Computed values

CrMn4Rh10Ga5 (space group R-3m)
functional: r²SCAN
shortest Cr–Rh distance: 2.56 Å
shortest Rh–Ga distance: 2.58 Å
shortest Mn–Rh distance: 2.60 Å

Cs3GaSn4 (space group Pmmn, No. 59)
functional: r²SCAN
shortest Ga–Sn distance: 2.74 Å
shortest Cs–Sn distance: 3.66 Å

SrMg3Au2 (space group P6/mmm)
functional: r²SCAN
shortest Mg–Au distance: 2.81 Å
shortest Sr–Au distance: 3.40 Å

LiFe2I6 (space group C2/c, No. 15)
functional: r²SCAN+U+rVV10
shortest Fe–I distance: 2.57 Å
shortest Li–I distance: 2.72 Å

NaTbIn2Cl6 (space group P21/c)
functional: r²SCAN+rVV10
shortest Tb–Cl distance: 2.64 Å
shortest Na–Cl distance: 2.73 Å
shortest In–Cl distance: 3.10 Å

CeMgPd5P2 (space group P4/mmm, No. 123)
functional: r²SCAN
NN P–P separation: 2.28 Å
shortest Pd–P distance: 2.41 Å
shortest Mg–Pd distance: 2.81 Å
NN Pd–Pd separation: 2.81 Å
shortest Ce–P distance: 3.13 Å

Ca2Ru2BP2 (space group C2/m, No. 12)
functional: r²SCAN
shortest Ru–B distance: 1.93 Å
shortest Ru–P distance: 2.31 Å
shortest Ca–B distance: 2.73 Å

Sc4AuC2P (space group P-6m2, No. 187)
functional: r²SCAN
shortest Sc–C distance: 2.26 Å
shortest Sc–P distance: 2.64 Å
shortest Sc–Au distance: 2.94 Å

Y3MgIr2 (space group P4/mmm, No. 123)
functional: r²SCAN
shortest Y–Ir distance: 2.92 Å
shortest Y–Mg distance: 3.35 Å

perovskite HoCoO3
functional: r²SCAN+U
shortest Co–O distance: 1.91 Å
shortest Ho–O distance: 2.21 Å

Mg2HfTiRh4 (space group P4/mmm, No. 123)
functional: r²SCAN
shortest Mg–Rh distance: 2.67 Å
shortest Ti–Rh distance: 2.67 Å
shortest Hf–Rh distance: 2.73 Å

VCoIr (space group P63/mmc)
functional: r²SCAN
shortest V–Co distance: 2.35 Å
NN Ir–Ir separation: 2.62 Å